crystal & space group & method & result \\
\hline
Ti$_{2}$TaRh$_{3}$ & P2/m & r2SCAN meta-GGA & first-neighbor distance r(Ti–Rh) 2.62 angstrom; first-neighbor distance r(Ta–Rh) 2.73 angstrom \\
Tl$_{2}$Ge$_{3}$Cl$_{8}$ & C2/m & r²SCAN+rVV10 & first-neighbor distance r(Ge–Cl) 2.49 angstrom; first-neighbor distance r(Tl–Cl) 3.13 angstrom \\
AgZn$_{3}$Ga$_{3}$ & P6$_{3}$/m & r2SCAN meta-GGA & smallest zinc–zinc separation d$_{min}$ 2.60 angstrom; first-neighbor distance r(Ag–Zn) 2.75 angstrom; first-neighbor distance r(Zn–Ga) 2.76 angstrom \\
NiTiS$_{2}$ & Pnma & r2SCAN meta-GGA & first-neighbor distance r(Ni–S) 2.17 angstrom; first-neighbor distance r(Ti–S) 2.42 angstrom \\
rocksalt rubidium chloride & Fm$\bar{3}$m & r²SCAN+rVV10 & first-neighbor distance r(Rb–Cl) 3.27 angstrom \\
Tl$_{5}$SbSe$_{6}$ & C2/m & r²SCAN+rVV10 & first-neighbor distance r(Sb–Se) 2.88 angstrom; first-neighbor distance r(Tl–Se) 2.90 angstrom \\
LaBiF$_{6}$ & Amm2 & r2SCAN meta-GGA & first-neighbor distance r(Bi–F) 2.22 angstrom; first-neighbor distance r(La–F) 2.41 angstrom \\
NiGeSe$_{3}$ & C2/m & r²SCAN+rVV10 & first-neighbor distance r(Ni–Se) 2.32 angstrom; first-neighbor distance r(Ge–Se) 2.35 angstrom \\
Mg$_{4}$Rh & Pbam & r2SCAN meta-GGA & first-neighbor distance r(Mg–Rh) 2.64 angstrom \\
MoCoSi & Pnma & r2SCAN meta-GGA & first-neighbor distance r(Co–Si) 2.26 angstrom; first-neighbor distance r(Mo–Si) 2.54 angstrom \\
KCa$_{2}$IO$_{6}$ & Pmn2$_{1}$ & r2SCAN meta-GGA & first-neighbor distance r(I–O) 1.86 angstrom; first-neighbor distance r(Ca–O) 2.32 angstrom; first-neighbor distance r(K–O) 2.43 angstrom \\
barium ferrate & Pnma & r²SCAN+U & first-neighbor distance r(Fe–O) 1.62 angstrom; first-neighbor distance r(Ba–O) 2.76 angstrom \\
CsPuRuO6 & P-1 & r2SCAN meta-GGA & first-neighbor distance r(Ru–O) 1.87 angstrom; first-neighbor distance r(Pu–O) 1.95 angstrom; first-neighbor distance r(Cs–O) 3.25 angstrom \\
Tl2CaCdCl6 & P4mm & r²SCAN+rVV10 & first-neighbor distance r(Cd–Cl) 2.57 angstrom; first-neighbor distance r(Ca–Cl) 2.61 angstrom; first-neighbor distance r(Tl–Cl) 3.33 angstrom \\
V$_{2}$Ni$_{13}$ & P$\bar{1}$ & r2SCAN meta-GGA & first-neighbor distance r(V–Ni) 2.42 angstrom; smallest nickel–nickel separation d$_{min}$ 2.44 angstrom \\
RbPbFeBr$_{5}$ & C2/c & r²SCAN+U+rVV10 & first-neighbor distance r(Fe–Br) 2.46 angstrom; first-neighbor distance r(Pb–Br) 2.90 angstrom; first-neighbor distance r(Rb–Br) 3.31 angstrom \\
Ba$_{2}$Pd$_{4}$GeBi$_{3}$ & P$\bar{4}$m2 & r²SCAN+rVV10 & first-neighbor distance r(Pd–Bi) 2.69 angstrom; first-neighbor distance r(Pd–Ge) 2.69 angstrom; first-neighbor distance r(Ba–Ge) 3.60 angstrom \\
SrAgPb$_{2}$Cl$_{8}$ & P2/m & r²SCAN+rVV10 & first-neighbor distance r(Ag–Cl) 2.54 angstrom; first-neighbor distance r(Pb–Cl) 2.77 angstrom; first-neighbor distance r(Sr–Cl) 2.85 angstrom \\
V$_{6}$Fe$_{5}$Co & Immm & r2SCAN meta-GGA & first-neighbor distance r(V–Fe) 2.49 angstrom; first-neighbor distance r(V–Co) 2.53 angstrom \\
HfZr$_{14}$Ti & Amm2 & r2SCAN meta-GGA & first-neighbor distance r(Zr–Ti) 2.95 angstrom; smallest zirconium–zirconium separation d$_{min}$ 3.08 angstrom; first-neighbor distance r(Hf–Zr) 3.11 angstrom \\
CuAgRbF6 & C2 & r2SCAN meta-GGA & first-neighbor distance r(Cu–F) 1.85 angstrom; first-neighbor distance r(Ag–F) 2.12 angstrom; first-neighbor distance r(Rb–F) 2.77 angstrom \\
CsKMo$_{3}$O$_{10}$ & P$\bar{1}$ & r2SCAN meta-GGA & first-neighbor distance r(Mo–O) 1.71 angstrom; first-neighbor distance r(K–O) 2.66 angstrom; first-neighbor distance r(Cs–O) 3.04 angstrom \\
NbRhPdCu & I$\bar{4}$m2 & r2SCAN meta-GGA & first-neighbor distance r(Nb–Pd) 2.71 angstrom; first-neighbor distance r(Nb–Rh) 2.71 angstrom; first-neighbor distance r(Rh–Cu) 2.71 angstrom \\
AuInS$_{2}$ & P6$_{3}$/mmc & r2SCAN meta-GGA & first-neighbor distance r(Au–S) 2.28 angstrom; first-neighbor distance r(In–S) 2.63 angstrom \\